Simulation summary

compound, case, functional, remark, result
m-HfO₂(1̄11) + 0.8 HF nm⁻² (added to the bare surface), "recoil ejection of Hf from the surface, kick along the outward normal to the Hf atom, which has 6 Hf-O and 1 Hf-F bonds to the surface and lies 1.71 Å below the highest atom, 1.31 nm² cell at 0 K, one trajectory after a recoil of 25.3 eV, the departing fragment being the kicked atoms with any ligands that hung on them, less any that have broken away", r²SCAN molecular dynamics, -, magnetic moment within the departing fragment's atomic spheres at 113.43 fs 0.00 μ_B; magnetic moment within the departing fragment's atomic spheres at 146.25 fs 0.00 μ_B; magnetic moment within the departing fragment's atomic spheres at 177.22 fs 0.00 μ_B; magnetic moment within the departing fragment's atomic spheres at 206.95 fs 0.00 μ_B; magnetic moment within the departing fragment's atomic spheres at 241.94 fs 0.00 μ_B
"α-Al₂O₃(0001), initially bare, with O replaced by 2 Cl at 2.9 per nm²", "recoil ejection of AlCl from the surface, kick along the outward normal to the group fragment of 1 Al and 1 Cl as a whole, which has 2 Al-O and 2 Al-Cl bonds to the surface and whose Al lies 1.64 Å below the highest atom, 1.37 nm² cell at 0 K, one trajectory after a recoil of 9.496 eV, the departing fragment being the kicked atoms with any ligands that hung on them, less any that have broken away", r²SCAN molecular dynamics, "may be off, as the trajectory didn't conserve energy well", magnetic moment within the departing fragment's atomic spheres at 9.61 fs 0.00 μ_B; magnetic moment within the departing fragment's atomic spheres at 21.25 fs 0.00 μ_B; magnetic moment within the departing fragment's atomic spheres at 34.69 fs 0.00 μ_B; magnetic moment within the departing fragment's atomic spheres at 48.77 fs 0.00 μ_B; magnetic moment within the departing fragment's atomic spheres at 64.82 fs 0.00 μ_B; magnetic moment within the departing fragment's atomic spheres at 84.37 fs 0.00 μ_B